Calculated properties

HSE06-D3(BJ)//r2SCAN+rVV10 run on amorphous SiO2 with 4.1 OH per nm², MoO2Cl2 adsorbed on a full inhibitor layer of HCOOH (bound by HCOOH + OH* → CHO2* + H2O; 4.1 per nm²), 1.45 nm² cell (remark: not checked against measurements; one patch of a glass that a learned potential made; the slab has a lower form) finished: molecular adsorption energy (negative if bound) = -1.00 eV